First-principles data

formula, symmetry, system, functional, electronic DOS in a window of about ±0.2 eV centered on the Fermi energy [states/eV per atom]
TaMoS4, Pc, "sheet, 2 layers", r2SCAN+SOC, 0.452
rhombohedral Ag3Sc2Mg2(0001) surface, R-3m, film thickness 14.2 Å, BLYP, 0.689
orthorhombic Zn2ZrSc(010) surface, Cmcm, film thickness 9.3 Å, DFT-HSE06, 0.757
rhombohedral TiF, R-3m, "nanosheet, layer count 4", DFT-r2SCAN, 0.327